Calculated properties

We ran DFT (r2SCAN) on W₃Al (space group #223) and found that its density is 15.63 g/cm³, its energy above competing phases is -13 meV/atom, its cohesive energy is 6.96 eV/atom and its states at Fermi level is 0.39 per eV per atom.